a bilayer of MoSSe (S-Mo-Se from the bottom) on MoSSe (Se-Mo-S from the bottom) midway between AbA BcB and AbA CaC stacking, under a vertical pressure of 2 GPa, sites lettered from the bottom, anions in capitals
functional: optB86b-vdW
remark: not checked against measurements; sensitive to the choice of valence shells
relative enthalpy ΔH with respect to AbA BcB stacking: 29.19 meV per unit cell
perpendicular distance between facing atomic planes of neighbouring layers: 2.902 angstrom